{"formula": "cubic LaFeSe3", "sg": "Pm-3m", "xc": "PBE", "volume [Å³ per atom]": 22.7}